At the DFT-HSE06 level, AgZn2BO4 (I-42m) shows a calculated direct band gap of 3.14 eV.

At the DFT-HSE06 level, MgCdO2 (R-3m) shows a calculated direct band gap of 3.48 eV and a calculated SOC-corrected band gap of 2.98 eV.